{"formula": "Zr3Se2Te4", "sg": "P-3m1", "case": "-2.25% biaxial strain in the (0001) plane, other dimensions held", "xc": "HSE06+D3(BJ)", "density of states within about 0.2 eV of the Fermi energy [states/eV per atom]": 0.231, "elastic strain energy [meV/atom]": 9.409, "average in-plane normal stress (+ tensile, − compressive) [GPa]": -2.593}
{"formula": "ScCoCuSn", "sg": "F-43m", "xc": "LAK", "density of states within about 0.2 eV of the Fermi energy [states/eV per atom]": 0.828, "average Fermi velocity [10⁵ m/s]": 3.013}
{"formula": "Y3Rh2Pt", "sg": "P4/mmm", "case": "on the lattice of Sc3Rh2Pt", "xc": "DFT (PBEsol)", "remark": "doubtful", "density of states within about 0.2 eV of the Fermi energy [states/eV per atom]": 0.418}
{"formula": "TaIr3Al2", "sg": "P4/mmm", "xc": "HSEsol", "density of states within about 0.2 eV of the Fermi energy [states/eV per atom]": 0.195}
{"formula": "Ba2Cu3O5", "sg": "Cmmm", "xc": "vdW-DF3-opt2", "density of states within about 0.2 eV of the Fermi energy [states/eV per atom]": 0.337}
{"formula": "ordered Mo0.5W0.5C", "sg": "P-6m2", "xc": "HSEsol", "density of states within about 0.2 eV of the Fermi energy [states/eV per atom]": 0.126, "G_VRH [GPa]": 301.9, "Hill-averaged Young's modulus [GPa]": 731.7, "elastic tensor component C11 [GPa]": 749.9, "elastic tensor component C12 [GPa]": 266.1, "elastic tensor component C13 [GPa]": 190.1}
{"formula": "IrRu3", "sg": "Pm-3m", "xc": "rMS-RPBEl", "density of states within about 0.2 eV of the Fermi energy [states/eV per atom]": 0.876, "average Fermi velocity [10⁵ m/s]": 6.446}
{"formula": "La2Cu2AlGa5", "sg": "Amm2", "case": "+2.4% uniaxial strain along [001], other dimensions held", "xc": "DFT (r2SCAN)", "density of states within about 0.2 eV of the Fermi energy [states/eV per atom]": 0.330, "elastic strain energy [meV/atom]": 4.716, "applied uniaxial stress (σ > 0 for tension) [GPa]": 3.095}
{"formula": "Hf2CSe MAX phase", "case": "+1.6% biaxial strain in the (0001) plane", "xc": "SCAN", "density of states within about 0.2 eV of the Fermi energy [states/eV per atom]": 0.168, "elastic strain energy [meV/atom]": 8.559, "average in-plane normal stress (+ tensile, − compressive) [GPa]": 5.413}
{"formula": "YNi2Zn", "sg": "Pmma", "case": "+2.4% shear strain between [100] and [001]", "xc": "DFT (PBEsol)", "density of states within about 0.2 eV of the Fermi energy [states/eV per atom]": 0.702, "elastic strain energy [meV/atom]": 0.458, "shear stress σs [GPa]": 0.470}
{"formula": "Ir5Ni", "sg": "Pm", "case": "at 4 GPa", "xc": "vdW-DF-cx", "density of states within about 0.2 eV of the Fermi energy [states/eV per atom]": 1.298}
{"formula": "Co5AlCu", "sg": "I4mm", "case": "+1.6% biaxial strain in the (001) plane, other dimensions held", "xc": "EV93", "density of states within about 0.2 eV of the Fermi energy [states/eV per atom]": 1.024, "near-EF spin polarization [%]": -68.52, "max. atomic spin moment ms [Bohr magnetons]": 1.790}
{"formula": "ZrPo", "sg": "P63/mmc", "case": "+1.5% uniaxial strain along [1-100]", "xc": "DFT (LDA)", "density of states within about 0.2 eV of the Fermi energy [states/eV per atom]": 0.400}
{"formula": "BaCa2Pb", "sg": "Cmcm", "xc": "SCAN", "density of states within about 0.2 eV of the Fermi energy [states/eV per atom]": 0.411}
{"formula": "DyPtPb", "sg": "F-43m", "xc": "DFT (LDA)", "remark": "not the ground state", "density of states within about 0.2 eV of the Fermi energy [states/eV per atom]": 5.626, "average Fermi velocity [10⁵ m/s]": 0.548, "near-EF spin polarization [%]": -82.59, "max. atomic spin moment ms [Bohr magnetons]": 4.781}
{"formula": "HfCo2NiSi5", "sg": "P3m1", "xc": "DFT (r2SCAN)", "density of states within about 0.2 eV of the Fermi energy [states/eV per atom]": 0.353}